amorphous mixed oxide of indium, gallium and zinc in the atomic proportions 1:1:2, O atom (neighbours Zn at 1.98 Å (which has 5 O), Zn at 2.03 Å (3 O), Ga at 2.05 Å (5 O), In at 2.09 Å (4 O); 2.38 Å from the defect) at an O vacancy holding one H (charge 0; as H on metal; the missing O was bonded to 1 In and 2 Zn; nearest metals In at 1.6 Å, Zn at 2.2 Å, Zn at 2.4 Å, Zn at 3.1 Å and Ga at 3.4 Å) by HSE06 on r2SCAN geometries (remark: not checked against measurements; a learned potential made the glass; it may ionize in a larger cell; this form is never the stable one in HSE06) -> ¹⁷O isotropic hyperfine coupling constant -48.6 MHz, oxygen-17 principal hyperfine parameter A of smallest magnitude -32.5 MHz, oxygen-17 principal hyperfine parameter A of intermediate magnitude -32.7 MHz, largest-magnitude principal value of the ¹⁷O hyperfine tensor -80.4 MHz
non-crystalline InGaZnO₄ formed by cooling at 3 kelvin per picosecond, O atom (neighbours Ga at 1.97 Å (which has 3 O), In at 2.20 Å (5 O), In at 2.23 Å (4 O), In at 2.37 Å (6 O); 2.64 Å from the defect) at an O vacancy (charge +1; the missing O was bonded to 1 In, 1 Ga and 2 Zn; nearest metals Ga at 1.8 Å, Zn at 1.9 Å, In at 2.5 Å, Zn at 2.8 Å and Ga at 3.6 Å) by LAK on r2SCAN geometries (remark: not checked against measurements; a learned potential made the glass; it may ionize in a larger cell; this form is never the stable one in HSE06) -> ¹⁷O isotropic hyperfine coupling constant -91.0 MHz, oxygen-17 principal hyperfine parameter A of smallest magnitude -82.0 MHz, oxygen-17 principal hyperfine parameter A of intermediate magnitude -83.0 MHz, largest-magnitude principal value of the ¹⁷O hyperfine tensor -108 MHz
amorphous ternary oxide containing gallium and zinc in a mole ratio of 1 to 5, O atom (neighbours Ga at 1.86 Å (which has 3 O), Zn at 2.01 Å (4 O), Zn at 2.04 Å (4 O), Zn at 2.05 Å (4 O); 2.9 Å from the defect) at an O vacancy (charge +1; the missing O was bonded to 2 Ga and 1 Zn; nearest metals Ga at 1.6 Å, Zn at 2.0 Å, Ga at 2.9 Å, Zn at 3.0 Å and Ga at 3.4 Å) by HSE06 on r2SCAN geometries (remark: not checked against measurements; a learned potential made the glass; this form is never the stable one in HSE06) -> ¹⁷O isotropic hyperfine coupling constant -54.1 MHz, oxygen-17 principal hyperfine parameter A of smallest magnitude -41.9 MHz, oxygen-17 principal hyperfine parameter A of intermediate magnitude -42.4 MHz, largest-magnitude principal value of the ¹⁷O hyperfine tensor -78.0 MHz
a-Ga₂O₃, O atom (neighbours Ga at 1.86 Å (which has 4 O), Ga at 1.86 Å (3 O), Ga at 1.90 Å (4 O); 3.14 Å from the defect) at an O vacancy holding one H (charge 0; as H on metal; the missing O was bonded to 3 Ga; nearest metals Ga at 1.6 Å, Ga at 1.8 Å, Ga at 2.0 Å, Ga at 3.2 Å and Ga at 3.4 Å) by HSE06 on r2SCAN geometries (remark: not checked against measurements; a learned potential made the glass; this form is never the stable one in HSE06) -> ¹⁷O isotropic hyperfine coupling constant -58.7 MHz, oxygen-17 principal hyperfine parameter A of smallest magnitude -50.5 MHz, oxygen-17 principal hyperfine parameter A of intermediate magnitude -50.7 MHz, largest-magnitude principal value of the ¹⁷O hyperfine tensor -74.8 MHz